Computed values

With PBEsol (partly with r²SCAN force constants) + T-matrix and Boltzmann transport, we obtain for oxygen vacancies in ZnInGaO4 (zinc indium gallium oxide) (R3m) (ordered structure, O site coordinated by 1 Zn and 3 In, +2 charge state, electron-phonon scattering neglected, defect concentration 1×10²⁰ cm⁻³) (remark: the same calculation in r2SCAN missed its lab check on dopants that give free carriers; the defect's scattering is probably a little low; the real, disordered material conducts heat much less well; a lower structure may have been missed; this charge state may not be the stable one) a mean phonon-defect scattering rate (0.5 THz) of 0.034 ns⁻¹, a mean phonon-defect scattering rate (1 THz) of 0.59 ns⁻¹, a mean phonon-defect scattering rate (1.5 THz) of 4.0 ns⁻¹, a mean phonon-defect scattering rate (2 THz) of 26 ns⁻¹, a mean phonon-defect scattering rate (3 THz) of 50 ns⁻¹ and a mean phonon-defect scattering rate (4 THz) of 57 ns⁻¹.